Simulation summary

Within TASK, CHCl3 (P63) (at p = 3 GPa) is found to have a mean electron effective mass of 1.83 electron masses.
Cd3Mg3S2Te4 (P3m1) was studied in PBEsol, where its mean electron effective mass equals 0.15 electron masses.
Co8P8Te5Se3 (P1) (-2% (001) biaxial strain) was studied in HSE06, where its mean electron effective mass equals 1.08 electron masses.
AuAsS4 (C2/c) was studied in OFR2, where its mean electron effective mass equals 1.07 electron masses.
C9H5N (P-1) (-1.5% biaxial strain in the (001) plane) was studied in rVV10, where its mean electron effective mass equals 1.24 electron masses.
Within N12, BaGa2Al2O7 (R32) is found to have a mean electron effective mass of 0.49 electron masses.
Within HSE06, MgPbSe2 (I-42d) is found to have a mean electron effective mass of 0.46 electron masses.
Within HSE06, orthorhombic BeSiN2 (+0.75% (001) biaxial strain) is found to have a mean electron effective mass of 0.46 electron masses.
Within SCAN+rVV10, Sc2B3N5 (I-4m2) is found to have a mean electron effective mass of 0.63 electron masses.
Within optB88-vdW, C28H24N2O4S4 (P-1) (at 1 GPa) is found to have a mean electron effective mass of 1.91 electron masses.
Pb3Mg2S5 (C2/m) (in the unit cell of Pb3Cd2S5) was studied in r2SCAN, where its mean electron effective mass equals 0.27 electron masses.
Within PBEsol, Cd2GeSiN4 (I-42m) (-1.5% (001) biaxial strain) is found to have a mean electron effective mass of 0.15 electron masses.
Y4Hf3Si3O18 (Cm) (in the unit cell of Y4Hf3Ti3O18) was studied in r2SCAN, where its mean electron effective mass equals 1.15 electron masses.
Within r2SCAN, K2CdCl2Br2 (I4/mmm) is found to have a mean electron effective mass of 0.47 electron masses.
S (C2/m) was studied in rev-vdW-DF2, where its mean electron effective mass equals 0.65 electron masses.
RbKCu2C4 (P-4m2) was studied in HSE06, where its mean electron effective mass equals 0.47 electron masses.
Within mTASK, MgZn5S6 (C222) (uniaxially strained by -3% along [001]) is found to have a mean electron effective mass of 0.26 electron masses.
Within r2SCAN, ZrSiC2 (R3m) (remark: doubtful) is found to have a mean electron effective mass of 0.90 electron masses.
Within optB88-vdW, Cs2RbIrF6 (I4/m) (remark: doubtful) is found to have a mean electron effective mass of 1.56 electron masses.
CdF2 (Pnma) was studied in BEEF-vdW, where its mean electron effective mass equals 0.36 electron masses. Measurements on CdF2 (Fm-3m) find an electron mass of 0.4 m_e.
Within r2SCAN+rVV10, Ge2ZnO2Cl2 (C2/m) (remark: doubtful: two programs disagree under rev-vdW-DF2) is found to have a mean electron effective mass of 0.63 electron masses.
Within r2SCAN, CdZn5Se2Te4 (P3m1) is found to have a mean electron effective mass of 0.12 electron masses.
Ga5AlP2As4 (Pmm2) (+5.4% [010]/[001] shear strain) was studied in r2SCAN, where its mean electron effective mass equals 0.18 electron masses.
Mg2ZnCdSeTe3 (Pm) was studied in r2SCAN, where its mean electron effective mass equals 0.17 electron masses.
Within LDA, K4HgP2 (R-3m) (+0.5% (11-20) biaxial strain) is found to have a mean electron effective mass of 0.29 electron masses.
Cs6GaBAs4 (C2) was studied in HSE06, where its mean electron effective mass equals 0.34 electron masses.
C5FeO5 (C2/c) (at p = 1.5 GPa) was studied in HSE06+D3, where its mean electron effective mass equals 3.19 electron masses.
C10H12O8 (P-1) (at 6 GPa) was studied in rVV10, where its mean electron effective mass equals 3.51 electron masses.
C6H4N2O4 (P21/c) was studied in r2SCAN+D4, where its mean electron effective mass equals 2.85 electron masses.
Within r2SCAN, BeZnSn2As4 (I-4) is found to have a mean electron effective mass of 0.06 electron masses.
Within rVV10, C30H20 (P-1) (at p = 1 GPa) (remark: doubtful) is found to have a mean electron effective mass of 2.75 electron masses.
calcium-ferrite-type CaGa2O4 was studied in PBEsol, where its mean electron effective mass equals 0.29 electron masses.